DFT results

* tetragonal VWO4 (I41md, no. 109): TASK density of states N(E) averaged over approximately E_F ± 0.4 eV 0.351 states/eV per atom
* thortveitite (Sc2Si2O7) (C2/m, no. 12): DFT-HSE06 formation energy -3.34 eV per atom
* tetragonal Al5NbW2 (I4/mmm, no. 139), in the unit cell of Ti2NbAl5: DFT-PBEsol density of states N(E) averaged over approximately E_F ± 0.2 eV 0.617 states/eV per atom, G_H 56.81 GPa, VRH Young's modulus 151.5 GPa, single-crystal elastic constant C11 186.7 GPa, single-crystal elastic constant C12 166.4 GPa, single-crystal elastic constant C13 106.3 GPa
* orthorhombic NiPtCo2 (Amm2, no. 38), (100) plane strained biaxially by -1.5%: DFT-PBEsol magnetic moment 1.17 Bohr magnetons per atom
* Mn2AlSi (I4/mmm), spins alternating (001) planes: DFT-PBEsol volume per atom 11.9 Å3/atom
* monoclinic C6N6S3 (P21, no. 4): r2SCAN+D3(BJ) hole effective mass (harmonic mean over directions) 3.692 m_e
* tetragonal Ga2Mn5Ge (I-4m2, no. 119), (001) plane strained biaxially by +2%: DFT-r2SCAN (remark: not the ground state) density of states N(E) averaged over approximately E_F ± 0.4 eV 0.704 states/eV per atom, largest single-site spin moment (m_max) 3.894 μ_B, strain energy 3.150 meV atom⁻¹, mean biaxial stress (tension positive) 1.821 GPa
* tetragonal AgFeO4 (I-4, no. 82), (100) plane strained biaxially by +1.6%: DFT-PBEsol density of states N(E) averaged over approximately E_F ± 0.2 eV 0.567 states/eV per atom, near-E_F spin polarization 81.58 %, largest single-site spin moment (m_max) 0.711 μ_B, strain energy 1.236 meV atom⁻¹, mean biaxial stress (tension positive) 0.790 GPa
* monoclinic Al3InAs2P2 (Pm, no. 6), in the unit cell of GaAl3As2P2: LAK (remark: doubtful) effective mass of electrons 0.35 m_e
* rhombohedral Ga7P4Sb3 (R3m, no. 160), (11-20) plane strained biaxially by +0.75%: DFT-r2SCAN unit-cell edge length a 4.081 Å, lattice constant c 70.38 Å, mass density 4.824 g/cm^3, mean nearest-neighbour distance 2.438 Å, minimum first-shell coordination distance d_min of Sb 2.563 Å, longest center-to-vertex distance in the Sb coordination polyhedron 2.673 Å
* tetragonal Pd2Pt5Nb (I4/mmm, no. 139), in the unit cell of NbPt5Cu2: DFT-r2SCAN mean nearest-neighbour distance 2.694 Å, average nearest-neighbor distance at the 12-coordinate Pd site 2.758 Å
* monoclinic W2O5 (C2/c, no. 15), (001) plane strained biaxially by -2%: DFT-PBEsol density of states N(E) averaged over approximately E_F ± 0.4 eV 0.293 states/eV per atom, strain energy 10.31 meV atom⁻¹, mean biaxial stress (tension positive) -6.661 GPa
* Ag3AlGa2S6 (P31c), +2.4% uniaxial strain along [11-20], other dimensions held: SG4 hole effective mass (harmonic mean over directions) 0.634 m_e
* tetragonal InW3 (P4/mmm, no. 123): RPA@r2SCAN formation energy 0.46 eV per atom
* Bi2SSe2 (C2/m): evGW@r2SCAN computed energy band gap 0.91 eV
* ferroelectric TaLiO3, +3.38% shear deformation between [0001] and [11-20]: SevenNet-l3i5 (machine-learned potential) strain energy 2.629 meV atom⁻¹, shear stress σ_s 2.278 GPa